DFT results

With rev-vdW-DF2, we obtain for the band of the antisymmetric C-H stretch of CH3 bonded to C (2 modes per cell) at the reacting site before the step O-H* + O-Si(nPr)Cl2* → (O)2Si(nPr)Cl* + HCl (earlier: Si(nPr)Cl3 binds at O-H and loses Cl as HCl) on OH-terminated amorphous SiO2 (4.1 OH nm⁻²) (1.5 nm² cell) (remark: one small patch, and a learned potential made the glass) an average bond length for the stretching mode of 1.102 Å.